Crystal & Symmetry & System & Theory & Remark & Result \\
\hline
HCOOH* → HCOO* + H* on Mo(110) already carrying 1.8 × 10¹⁴ CH$_{2}$CHCHCH$_{2}$/cm² & - & surface cell area 1.12 nm² & RPBE//rev-vdW-DF2 & the layer has a lower arrangement that the search missed; any barrier to entering the layer is left out & apparent activation barrier, referenced to the gas-phase reactant 0.01 eV \\
hydroxylated α-Al$_{2}$O$_{3}$(0001) (15.3 bridging OH/nm²) & - & band of the antisymmetric Al-O stretch of O bonded to three Al (one mode per cell) at the reacting site after the step O-SiMe3* + Al2Me6 → O-Al2Me5* + SiMe4 (earlier: SiMe3(NMe2) binds at O-H and loses NMe2 as HNMe2), cell area 1.4 nm² & PBEsol & the product may have lower forms & average length of the stretching bonds 1.789 Å \\
amorphous In-Ga-Zn oxide (In:Ga:Zn = 3:1:2) & - & O atom (bonded to 1 In and 3 Zn; 3.04 Å from the defect) at an O vacancy holding one H (charge +1; as H on metal; the missing O was bonded to 1 In and 2 Zn; nearest metals Zn at 1.9 Å, Zn at 2.0 Å, In at 2.1 Å, In at 3.3 Å and Ga at 3.4 Å) & r²SCAN & such values missed their lab check; a learned potential made the glass & nuclear quadrupole coupling constant C_Q of ¹⁷O 2.90 MHz; η$_{Q}$ 0.68 \\
β-Si$_{3}$N$_{4}$(0001) covered with NH$_{2}$ (6.0 nm⁻²) and NH (6.0 nm⁻²) & - & band of the bend of CH bonded to two C (mixed with the C-C stretch of CH bonded to two C; the highest in wavenumber of 9 such; one mode per cell) at the reacting site after the step N-H* + SiPh(OMe)3 → N-SiPh(OMe)2* + MeOH, cell area 1.5 nm² & rev-vdW-DF2 & such values missed their lab check in r2SCAN+rVV10; the product may have lower forms & harmonic vibrational wavenumber ν̃ 1471 1/cm \\
ordered Mg$_{0.5}$Zn$_{0.5}$Se & P-4m2 & substitutional tungsten impurity at the magnesium site, ordered alloy & DD-RSH-CAM & spin-orbit coupling matters here, and is left out; less sure for a partly filled d or f shell & charge-state transition level (+2/+1) referenced to the VBM 1.73 eV; charge-state transition level (+2/+1) under the CBM 2.02 eV; charge-state transition level (+1/0) referenced to the VBM 2.50 eV; charge-state transition level (+1/0) under the CBM 1.25 eV; charge-state transition level (0/-1) referenced to the VBM 3.48 eV; charge-state transition level (0/-1) under the CBM 0.28 eV \\
substrate-free HfO$_{2}$ film with a thickness of 5 cation layers, cut parallel to the (101) plane of the polar Pca21 crystal & - & bulk P ∥ c, clean slab & r²SCAN on r²SCAN+rVV10 geometries & not checked against measurements; it may have no barrier to the lower form; only metastable & vacuum level offset ΔE$_{vac}$ (positive polar face minus negative polar face) -1.64 eV \\
Ir interstitial in a-AlN & - & most stable site in each amorphous cell, cell-averaged & DD-PBE0 on r²SCAN geometries & not checked against measurements; a learned potential made the glass & charge-state transition level (+1/0) referenced to the VBM 1.74 eV; charge-state transition level (0/-1) referenced to the VBM 2.28 eV \\
SiO2 on the polar faces of 4H-SiC (model 4) & - & Si atom (bonded to 1 F at 1.64 Å and 4 O at 1.68 to 1.74 Å; bonded to the added F; 2.4 Å into the amorphous SiO2 from the interface at the Si face (0001) of 4H-SiC) at a regular C-C bond with added F (charge -1; 0.2 Å into the 4H-SiC from the interface at the Si face (0001) of 4H-SiC) in a stack & r²SCAN ΔSCF on HSE06 geometries & atoms' shifts narrowly missed their lab check; one small model of the interface; the passivant doesn't stay bonded at the defect; the frozen core made Si's shifts 12% too large in test molecules & ΔE$_{B}$(Si 2p) relative to the same atom in the defect-free system -1.03 eV \\
a shorted capacitor of wurtzite Al0.75Y0.25N (0001) between N-ended ZrN(111) electrodes & - & 8 cation planes thick, ordered alloy with zigzag chains of the rarer cation, rock-salt ZrN strained to fit the film, single domain & PBEsol on r²SCAN+rVV10 geometries & the same calculation in r2SCAN+rVV10 missed its lab check; an electrode reconstructed; an interface reacted; includes any change in the interface's bonding & electron barrier with polarization pointing away from the electrode minus that with it pointing toward the electrode 0.75 eV \\
amorphous mixed oxide of indium, gallium and zinc in the atomic proportions 1:1:4 & - & O atom (of a hydroxyl; neighbours Zn at 1.99 Å (which has 4 O), Ga at 2.01 Å (4 O), Zn at 2.25 Å (4 O); H at 0.992 Å; 0.99 Å from the defect) at interstitial H (charge +1; as a hydroxyl; nearest metals Zn at 2.4 Å, Ga at 2.4 Å, Zn at 2.6 Å, In at 2.7 Å and Ga at 3.3 Å) & LAK on r²SCAN geometries & such values missed their lab check; a learned potential made the glass; includes a lasting rearrangement of the glass; the sign means little, as η is near 1 & nuclear quadrupole coupling constant C_Q of ¹⁷O -5.05 MHz; η$_{Q}$ 0.94 \\
initially clean Rh(100) after adsorption of 0.9 F atoms per nm² & - & 1.15 nm² surface cell & RPBE//r²SCAN+rVV10 & r2SCAN+rVV10 missed its lab check on level shifts & electron work function 5.09 eV; change in work function from the unmodified surface 0.17 eV \\
the aqueous cleavage of the Si-O bond of SiF3-OSi(NH2)3 (a cluster model of silicon oxynitride) by H3PO4 & - & 3 further explicit waters, etchant at 1 mol/L, associative path & ωB97M-V/C-PCM//B3LYP-D4 & this method missed its lab check; no saddle was found, so a constrained structure stands in for it & G$_{rel}$ of the 1st TS (forming Si–O bond, 25 °C, zero at separated reactants) 13.1 kJ/mol \\